First-principles data

formula	symmetry	case	functional	remark	result
AlGeP	P3m1	(112̄0) slab, thickness t = 7.8 Å	r2SCAN meta-GGA	-	average distance from each atom to its closest neighbor 2.350 angstrom; slab thickness between the outermost nuclei 6.735 angstrom; shortest interatomic contact 2.295 angstrom
Mg₃Au₂Ge₄	C2/m	-	DFT-LDA	doubtful: it includes the strain energy of another functional's geometry	formation energy per atom -0.21 eV atom⁻¹
Ba₂Ca₂Sn₂As₃P	Cm	-	DFT (PBEsol)	-	hole effective mass mh* harmonically averaged over directions 0.311 m0; energy relative to the composition-weighted average of BaCaSnAs₂ and BaCaSnP₂ in their Cmc21 forms 6.751 meV/atom
Rh₃Pt₅	I4/mmm	point defect Ag(Pt) (next to 6 Pt and 6 Rh), sublattice concentration 1/20	r2SCAN meta-GGA	-	DOS within ~0.4 eV of EF 1.498 states/eV per atom
Cd₃ZnS₂Te₂	Pm	point defect As(S) (next to 4 Cd), sublattice concentration 1/8	r2SCAN+D4+SOC	doubtful: it includes the strain energy of another functional's geometry	substitutional energy 2.23 eV
ZrBrCl	-	point defect Se(Cl) in a sheet, doped with 12.5% selenium	HISS	-	total spin moment ms of the cell 1 μ_B; largest on-site spin moment 0.600 μ_B
Co₂PtNi₂	-	slab model of the (101̄1) surface, roughly 9 angstroms thick, using the ordered phase's crystallographic axes	HSE06 hybrid DFT	-	net magnetization 1.25 μ_B/atom
V₄PS₈	F4̄3m	point defect Cr(V), sublattice concentration 1/8	BEEF-vdW	doubtful: it includes the strain energy of another functional's geometry	substitutional energy 0.52 eV
In₃Te₄	R3̄m	point defect Ir(In) (site 2 of 2), sublattice concentration 1/12	r2SCAN+SOC	-	DOS within ~0.4 eV of EF 0.214 states/eV per atom
MgYAu₂	P6₃/mmc	point defect Pb(Mg), sublattice concentration 1/8	SCAN+rVV10	doubtful: it includes the strain energy of another functional's geometry	substitutional energy 0.87 eV
Cd2Zn8Se3S5Te2	C2	-	PBEsol0	-	theoretical VBM–CBM gap 1.94 eV
CsLiCd₃O₄	Cm	neutral point defect V(Cd) (site 1 of 3), 27-atom cell, μi = μi(pure element)	HSE06 hybrid DFT	doubtful: it includes the strain energy of another functional's geometry	ΔEf 5.00 eV